trigonal sodium sulfite in P3̄ by hybrid DFT (HSE06) -> net magnetic moment μ 0.00 Bohr magnetons per atom
spinel silver molybdate by r²SCAN+U+rVV10 -> net magnetic moment μ 0.00 Bohr magnetons per atom